Calculated properties

Task: estimate the r2SCAN with half a core hole result for an O atom (neighbours Zn at 2.03 Å (which has 4 O), In at 2.15 Å (5 O), In at 2.28 Å (5 O), In at 2.32 Å (5 O); 2.6 Å from the defect) at an O vacancy (charge +2; the missing O was bonded to 4 In and 1 Zn; nearest metals Zn at 2.2 Å, In at 2.5 Å, In at 2.6 Å, In at 2.7 Å and In at 2.8 Å) in a-InZnO (In:Zn = 5:1) (1 eV broadening, energy scale calibrated to ZnO's measured peak) (remark: such values missed their lab check; a learned potential made the glass).
Answer: O K-edge XANES onset energy at σ = 0.25 Mb 531.15 eV, intensity-weighted mean energy of the O K-edge absorption (528–548 eV) 538.08 eV, O K-edge XANES peak energy (peak 1 of 3) 533.9 eV, position of the 2nd of 3 oxygen K-edge absorption peaks 536.6 eV and E_peak (O K-edge absorption, peak 3 of 3) 543.3 eV

Q: What does RPBE on r2SCAN+rVV10 geometries give for a shorted FeCAP made of (001)-oriented Pca21 Hf0.5Zr0.5O2 and (100)-oriented, oxygen-terminated IrO2 electrodes (8 cation planes thick, ordered alloy, rutile IrO2 strained to fit the film, abrupt single-domain model, polarization counted from cubic fluorite, with 1/2 O added and 1/2 H added for each outermost cation at its top interface, polarized toward the top interface) (remark: the same calculation in HSE06 missed its lab check; sensitive to spin)?
A: The electron Schottky barrier height with polarization pointing away from the interface is 3.21 eV, the EC − EF at the interface that the polarisation points towards is 3.33 eV, the Φp (P pointing away from the interface) is 0.97 eV and the hole injection barrier at the electrode to which the polarization points is 0.84 eV.

Task: estimate the RPBE on rescaled r2SCAN geometries result for cleavage along a (100) plane decorated with B interstitials in Mo (molybdenum) (Im-3m) (2.52 B per nm² or 1 per 4 primitive cells of the plane, neutral cell, cut between atomic planes 1.58 Å apart) (remark: not checked against measurements; may be of another magnetic state).
Answer: change in relaxed ideal work of fracture per B atom (energy at the new surface minus that in the bulk, negative if embrittling) -2.57 eV, change in relaxed work of separation ΔW_sep/W_sep,0 relative to the pure crystal -17.1 % and relaxed W_sep (total for the two surfaces) 4.94 J m⁻²

Q: What does r2SCAN ΔSCF give for a Zn atom (with a share of the trapped electrons; neighbours O at 2.06 and 2.08 Å; H at 1.60 Å; nearest metal Zn at 2.61 Å; 1.48 Å from the defect) at an O vacancy with one H 2.5 Å away (charge -1; as H on metal; the missing O was bonded to 1 In and 3 Zn; the metals nearest to the vacant site are Zn at 1.5 Å, Zn at 1.7 Å, In at 2.1 Å, Zn at 2.1 Å and Zn at 3.1 Å) in amorphous In-Zn oxide (In:Zn = 1:3) (remark: not checked against measurements; a learned potential made the glass; it may ionize in a larger cell; metals trap two of the electrons, and in HSE06 such forms are almost never as stable as charge +1; without the cell's charged background, about 0.2 eV higher per unit of positive charge)?
A: The Zn 2p chemical shift in binding energy, referenced to the average of all Zn sites in the defect-free film is 0.21 eV.

Q: What does HSE06 on r2SCAN geometries give for Br-substituted cubic ZnS (F-43m) ([Br] = 8.0×10²⁰ cm⁻³, 3.12% of S sites) (periodic array of neutral dopants, at the undoped r2SCAN lattice, no spin-orbit coupling) (remark: not checked against measurements)?
A: The relative band velocity at EF (doped/undoped, with the dopant-array band-folding correction) is 1.01, the Bloch character of the unfolded band at the Fermi energy is 97 %, the Br band character at EF is 1.7 % and the projected weight of the undoped band on the atom to be replaced, at the Fermi surface is 1.8 %.

Q: What does HSE06 give for O vacancy with added H near the amorphous HfO2/amorphous InGaZn4O7 interface (0.6 Å into the amorphous InGaZn4O7 from interface 1) (remark: one site in one model; the defect moves or rebonds away from this site; a lower state of another sort isn't counted; a lower structure may be missing; the passivant doesn't stay bonded at the defect; includes a wider rearrangement of the stack; its depth differs with its charge; not checked against measurements)?
A: The detachment energy of hydrogen as a free atom, with the charge state staying at +2 is 1.09 eV.

Task: estimate the harmonic transition-state theory on r2SCAN+rVV10//rev-vdW-DF2 result for the dissociation of adsorbed (CH3)3CNH2 into adsorbed CH3C(CH2)(CH3)NH2 and H on CH3-precovered Ru(0001) (5.9 CH3 per nm²) (1.02 nm² cell) (remark: the same calculation in rev-vdW-DF2 missed its lab check on clean surfaces' barriers; may be too fast, as any rise to the separated fragments isn't counted).
Answer: log10 kf(200 °C) in s⁻¹ 6.5, log10 kf(300 °C) in s⁻¹ 7.6 and log10 kf(400 °C) in s⁻¹ 8.3

Q: What does r2SCAN ΔSCF on r2SCAN+rVV10 geometries give for a C atom (bonded to H and 2 O, and to O of the surface) of intact adsorbed HCOOH on clean hexagonal La2O3(0001) (coverage 0.83 per nm²) (remark: its lab check passed, but had no case like this; at best metastable, as a reacted form is lower; a bond of the surface opens; a little less sure, as it converged slowly)?
A: The EB(C 1s) (adsorbate-free surface E_vac = 0, calibrated to one experimental line) is 293.15 eV.